Computed values

| Formula | Functional | Remark | Result |
|---|---|---|---|
| melt-quenched amorphous GeSe9 | r2SCAN+rVV10 | a learned potential made the glass | harmonic heat capacity (500 K) 0.312 J/(g K); harmonic heat capacity (600 K) 0.314 J/(g K) |
| melt-quenched amorphous Sn–Si–Mg–O (23.1 at.% Sn, 7 at.% Si, 4.9 at.% Mg and 65 at.% O) | r2SCAN+rVV10 | a learned potential made the glass | harmonic heat capacity (500 K) 0.528 J/(g K); harmonic heat capacity (600 K) 0.550 J/(g K) |
| melt-quenched amorphous Pb–Bi–Ga–O (17.4 at.% Pb, 15.2 at.% Bi, 10.9 at.% Ga and 56.5 at.% O) | r2SCAN+rVV10 | a learned potential made the glass | harmonic heat capacity (500 K) 0.274 J/(g K); harmonic heat capacity (600 K) 0.280 J/(g K) |
| melt-quenched amorphous SiC0.442N0.481 (mass density 2.590 g cm⁻³) | r2SCAN+rVV10 | a learned potential made the glass | harmonic heat capacity (500 K) 0.978 J/(g K); harmonic heat capacity (600 K) 1.04 J/(g K) |
| melt-quenched amorphous InAsSe (atomic ratio In:As:Se = 12:28:60) | r2SCAN+rVV10 | a learned potential made the glass | harmonic heat capacity (500 K) 0.299 J/(g K); harmonic heat capacity (600 K) 0.300 J/(g K) |
| amorphous C69Si31 at 2.896 g/cm³ | r2SCAN+rVV10 | a learned potential made the glass | harmonic heat capacity (500 K) 1.07 J/(g K); harmonic heat capacity (600 K) 1.16 J/(g K) |
| melt-quenched amorphous GeTeSeS (atomic ratio Ge:Te:Se:S = 14:34:30:22) | r2SCAN+rVV10 | a learned potential made the glass | harmonic heat capacity (500 K) 0.289 J/(g K); harmonic heat capacity (600 K) 0.291 J/(g K) |
| a-ZrW (atomic ratio Zr:W = 62:38) | r2SCAN | a learned potential made the glass | harmonic heat capacity (100 K) 0.145 J/(g K); harmonic heat capacity (150 K) 0.171 J/(g K); harmonic heat capacity (200 K) 0.181 J/(g K); harmonic heat capacity (250 K) 0.187 J/(g K); harmonic heat capacity (300 K) 0.190 J/(g K); harmonic heat capacity (400 K) 0.193 J/(g K) |
| a-FeSiB (atomic ratio Fe:Si:B = 68:18:14) | r2SCAN | a learned potential made the glass | harmonic heat capacity (500 K) 0.528 J/(g K); harmonic heat capacity (600 K) 0.537 J/(g K) |
| melt-quenched amorphous Si–Zr–O–N (30.6 at.% Si, 5.8 at.% Zr, 45.2 at.% O and 18.4 at.% N) | r2SCAN+rVV10 | a learned potential made the glass | harmonic heat capacity (500 K) 0.836 J/(g K); harmonic heat capacity (600 K) 0.890 J/(g K) |
| melt-quenched amorphous SiBN:H (15 at.% Si, 22 at.% B, 31 at.% N and 32 at.% H, mass density 1.967 g cm⁻³) | r2SCAN+rVV10 | a learned potential made the glass | harmonic heat capacity (500 K) 1.39 J/(g K); harmonic heat capacity (600 K) 1.54 J/(g K) |
| melt-quenched amorphous AsTeSe (atomic ratio As:Te:Se = 13:63:24) | r2SCAN+rVV10 | a learned potential made the glass | harmonic heat capacity (100 K) 0.185 J/(g K); harmonic heat capacity (150 K) 0.206 J/(g K); harmonic heat capacity (200 K) 0.215 J/(g K); harmonic heat capacity (250 K) 0.220 J/(g K); harmonic heat capacity (300 K) 0.222 J/(g K); harmonic heat capacity (400 K) 0.225 J/(g K) |
| melt-quenched amorphous AgSiS (atomic ratio Ag:Si:S = 16:26:58) | r2SCAN+rVV10 | a learned potential made the glass | harmonic heat capacity (100 K) 0.278 J/(g K); harmonic heat capacity (150 K) 0.364 J/(g K); harmonic heat capacity (200 K) 0.423 J/(g K); harmonic heat capacity (250 K) 0.464 J/(g K); harmonic heat capacity (300 K) 0.492 J/(g K); harmonic heat capacity (400 K) 0.525 J/(g K) |
| a-ZrCu (atomic ratio Zr:Cu = 65:35) | r2SCAN | a learned potential made the glass | harmonic heat capacity (100 K) 0.219 J/(g K); harmonic heat capacity (150 K) 0.261 J/(g K); harmonic heat capacity (200 K) 0.279 J/(g K); harmonic heat capacity (250 K) 0.288 J/(g K); harmonic heat capacity (300 K) 0.293 J/(g K); harmonic heat capacity (400 K) 0.298 J/(g K) |
| melt-quenched amorphous SiC:H (10 at.% Si, 75 at.% C and 15 at.% H, mass density 2.399 g cm⁻³) | r2SCAN+rVV10 | a learned potential made the glass | harmonic heat capacity (100 K) 0.147 J/(g K); harmonic heat capacity (150 K) 0.302 J/(g K); harmonic heat capacity (200 K) 0.468 J/(g K); harmonic heat capacity (250 K) 0.633 J/(g K); harmonic heat capacity (300 K) 0.789 J/(g K); harmonic heat capacity (400 K) 1.06 J/(g K) |
| melt-quenched amorphous SiB2.292N0.875 (mass density 2.446 g cm⁻³) | r2SCAN+rVV10 | a learned potential made the glass; the alloy has partly unmixed | harmonic heat capacity (500 K) 1.23 J/(g K); harmonic heat capacity (600 K) 1.32 J/(g K) |